| Formula | System | Method | Remark | Apparent activation energy relative to the separated neutral dangling bond and gas-phase H₂ [eV] |
|---|---|---|---|---|
| an N dangling bond (backed by two Si) near the interface of Si2N2O on Si(001) | 4.7 Å into the amorphous Si2N2O from interface 2, total charge 0, reaction: N• + H2 → N-H + H | HSE06 | one path at one site in one model; the released atom ends up bonded, not free; r2SCAN's zero-point terms may not suit the hybrids; not checked against measurements | 0.80 |